Relaxed structures from a DFT study of atomic H adsorbed on Al/Ni-terminated NiAl(110) precovered with 11.0 H per nm²

They can include metastable forms and reference structures, such as a clean host or a free molecule. Learned potentials proposed many of the starting structures, and made any amorphous part.

A slab (Al56H19Ni56), relaxed in rev-vdW-DF2 with the first 56 atoms held:
131
Lattice="14.112 0 0 -4.704 11.6418 0 0 0 20" pbc="T T F"
Ni 0 0 6
Ni 7.056 0 6
Al 4.704 0.832 6
Al 11.76 0.832 6
Ni 2.352 1.663 6
Ni 9.408 1.663 6
Al 0 2.495 6
Al 7.056 2.495 6
Ni 4.704 3.326 6
Ni 11.76 3.326 6
Al 2.352 4.158 6
Al 9.408 4.158 6
Ni 0 4.989 6
Ni 7.056 4.989 6
Al -2.352 5.821 6
Al 4.704 5.821 6
Ni 2.352 6.652 6
Ni 9.408 6.652 6
Al 0 7.484 6
Al 7.056 7.484 6
Ni -2.352 8.316 6
Ni 4.704 8.316 6
Al 2.352 9.147 6
Al 9.408 9.147 6
Ni 0 9.979 6
Ni 7.056 9.979 6
Al -2.352 10.81 6
Al 4.704 10.81 6
Ni 3.528 0 8.037
Ni 10.584 0 8.037
Al 1.176 0.832 8.037
Al 8.232 0.832 8.037
Ni 5.88 1.663 8.037
Ni 12.936 1.663 8.037
Al 3.528 2.495 8.037
Al 10.584 2.495 8.037
Ni 1.176 3.326 8.037
Ni 8.232 3.326 8.037
Al -1.176 4.158 8.037
Al 5.88 4.158 8.037
Ni 3.528 4.989 8.037
Ni 10.584 4.989 8.037
Al 1.176 5.821 8.037
Al 8.232 5.821 8.037
Ni -1.176 6.652 8.037
Ni 5.88 6.652 8.037
Al 3.528 7.484 8.037
Al 10.584 7.484 8.037
Ni 1.176 8.316 8.037
Ni 8.232 8.316 8.037
Al -1.176 9.147 8.037
Al 5.88 9.147 8.037
Ni -3.528 9.979 8.037
Ni 3.528 9.979 8.037
Al 1.176 10.81 8.037
Al 8.232 10.81 8.037
Al 0.023 2.482 10.015
Al 2.343 4.163 10.03
Al 4.693 5.864 10.044
Al 7.03 7.499 10.049
Al 2.334 9.144 10.02
Al 9.396 9.151 10.029
Al -2.337 10.812 10.037
Ni 7.085 0.01 10.084
Al 11.757 0.822 10.087
Al 4.733 0.86 10.069
Ni 2.389 1.66 10.093
Ni 9.37 1.696 10.092
Al 7.023 2.492 10.077
Ni 11.785 3.3 10.073
Ni 4.683 3.386 10.078
Al 9.428 4.176 10.083
Ni -0.007 4.957 10.07
Ni 7.05 4.998 10.106
Al 11.748 5.812 10.117
Ni 2.324 6.661 10.098
Ni 9.384 6.677 10.094
Al -0.046 7.456 10.066
Ni -2.401 8.316 10.09
Ni -0.024 9.969 10.068
Ni 7.055 9.971 10.133
Al 4.722 10.837 10.123
Ni -4.667 11.63 10.08
Ni 4.707 8.38 10.174
Ni 13.078 1.658 12.047
Al 1.125 10.815 12.039
Al 1.249 0.816 12.102
Al 3.54 2.52 12.1
Al 10.619 2.488 12.102
Ni 1.202 3.267 12.054
Ni 8.193 3.324 12.053
Al -1.174 4.146 12.104
Al 5.846 4.201 12.107
Ni 3.475 5.05 12.053
Al 1.151 5.804 12.092
Al 8.21 5.839 12.108
Ni 5.856 6.713 12.13
Al 3.492 7.497 12.118
Al 10.555 7.482 12.105
Ni 1.12 8.32 12.066
Ni 8.217 8.3 12.058
Al -1.207 9.136 12.08
Ni 3.313 9.934 12.11
Ni -3.497 9.958 12.088
Al 8.329 10.798 12.074
Ni -1.157 11.627 12.1
Al 8.348 0.745 12.168
Al 5.837 9.26 12.202
Ni 5.857 1.743 12.319
Ni 10.872 0.122 12.437
Ni 10.574 4.908 12.371
Ni -1.133 6.607 12.355
H 7.421 2.096 13.034
H -0.151 2.752 13.011
H 2.195 4.337 12.976
H 4.83 5.61 12.999
H 6.87 7.78 13.022
H 2.432 8.804 13.041
H 9.268 9.334 12.994
H -2.465 10.997 13.021
H 4.963 0.432 13.066
H 12.345 0.6 13.14
H 9.042 4.484 13.07
H 11.429 6.246 13.124
H -0.221 7.916 13.076
H 9.997 1.105 13.334
H 5.114 2.782 13.283
H 11.311 3.84 13.312
H -0.387 5.555 13.3
H 3.269 11.008 13.295
H 6.008 10.519 13.449

A slab (Al56H18Ni56), relaxed in rev-vdW-DF2 with the first 56 atoms held:
130
Lattice="14.112 0 0 -4.704 11.6418 0 0 0 20" pbc="T T F"
Ni 0 0 6
Ni 7.056 0 6
Al 4.704 0.832 6
Al 11.76 0.832 6
Ni 2.352 1.663 6
Ni 9.408 1.663 6
Al 0 2.495 6
Al 7.056 2.495 6
Ni 4.704 3.326 6
Ni 11.76 3.326 6
Al 2.352 4.158 6
Al 9.408 4.158 6
Ni 0 4.989 6
Ni 7.056 4.989 6
Al -2.352 5.821 6
Al 4.704 5.821 6
Ni 2.352 6.652 6
Ni 9.408 6.652 6
Al 0 7.484 6
Al 7.056 7.484 6
Ni -2.352 8.316 6
Ni 4.704 8.316 6
Al 2.352 9.147 6
Al 9.408 9.147 6
Ni 0 9.979 6
Ni 7.056 9.979 6
Al -2.352 10.81 6
Al 4.704 10.81 6
Ni 3.528 0 8.037
Ni 10.584 0 8.037
Al 1.176 0.832 8.037
Al 8.232 0.832 8.037
Ni 5.88 1.663 8.037
Ni 12.936 1.663 8.037
Al 3.528 2.495 8.037
Al 10.584 2.495 8.037
Ni 1.176 3.326 8.037
Ni 8.232 3.326 8.037
Al -1.176 4.158 8.037
Al 5.88 4.158 8.037
Ni 3.528 4.989 8.037
Ni 10.584 4.989 8.037
Al 1.176 5.821 8.037
Al 8.232 5.821 8.037
Ni -1.176 6.652 8.037
Ni 5.88 6.652 8.037
Al 3.528 7.484 8.037
Al 10.584 7.484 8.037
Ni 1.176 8.316 8.037
Ni 8.232 8.316 8.037
Al -1.176 9.147 8.037
Al 5.88 9.147 8.037
Ni -3.528 9.979 8.037
Ni 3.528 9.979 8.037
Al 1.176 10.81 8.037
Al 8.232 10.81 8.037
Al 0.024 2.489 10.017
Al 7.049 2.522 10.043
Al 2.354 4.161 10.039
Al 4.696 5.865 10.048
Al 7.027 7.514 10.049
Al 2.318 9.166 10.03
Al 9.385 9.155 10.024
Al -2.373 10.799 10.005
Ni 7.062 0.054 10.123
Al 11.745 0.829 10.085
Al 4.715 0.853 10.082
Ni 2.386 1.666 10.104
Ni 9.38 1.701 10.101
Ni 11.788 3.305 10.073
Ni 4.696 3.372 10.108
Al 9.433 4.184 10.083
Ni 0.003 4.96 10.074
Ni 7.064 5.031 10.081
Al 11.751 5.812 10.117
Ni 2.334 6.658 10.096
Ni 9.384 6.685 10.083
Al -0.041 7.454 10.07
Ni -2.405 8.31 10.088
Ni -0.044 9.955 10.064
Ni 7.039 9.98 10.125
Al 4.697 10.847 10.13
Ni -4.693 11.641 10.073
Ni 4.697 8.383 10.156
Ni 13.061 1.67 12.043
Ni -1.287 11.527 12.004
Al 1.214 0.823 12.096
Ni 5.929 1.771 12.138
Al 3.578 2.461 12.142
Al 10.611 2.508 12.107
Ni 1.227 3.267 12.057
Ni 8.181 3.358 12.052
Al -1.168 4.151 12.105
Al 5.874 4.247 12.084
Ni 3.5 5.017 12.082
Al 1.167 5.804 12.095
Al 8.209 5.865 12.103
Ni 5.854 6.754 12.128
Al 3.485 7.504 12.115
Al 10.551 7.477 12.103
Ni 1.115 8.329 12.07
Ni 8.222 8.326 12.057
Al -1.221 9.119 12.093
Ni -3.532 9.946 12.085
Ni 3.266 9.951 12.122
Al 8.304 10.815 12.071
Al 1.053 10.878 12.088
Al 8.324 0.762 12.192
Al 5.813 9.281 12.194
Ni 10.853 0.144 12.432
Ni 10.572 4.921 12.375
Ni -1.123 6.605 12.357
H 7.366 2.183 13.015
H -0.145 2.752 13.001
H 2.189 4.354 12.993
H 4.847 5.621 13.004
H 6.857 7.828 13.016
H 9.242 9.369 13.007
H -2.513 10.977 13.027
H 12.318 0.628 13.14
H 9.036 4.503 13.066
H 11.43 6.245 13.125
H -0.221 7.903 13.083
H 2.418 8.817 13.053
H 9.964 1.119 13.334
H 4.888 2.003 13.326
H 11.296 3.846 13.317
H -0.387 5.545 13.301
H 3.292 11.017 13.316
H 5.993 10.539 13.441
